Calculated properties

Formula	Space group	Theory	Volume [Å^3/atom]
Al1 As1 B3 P3	Pmm2	DFT (PBEsol)	14.0
Hg2 Mg2 Se1 Te3	Fmm2	HSE06 hybrid DFT	32.7
Sc3SnO	Pm-3m	DFT-LDA	16.3
CaHg3F8	Pm-3m	PET-MAD-S 1.6 (machine-learned potential)	14.1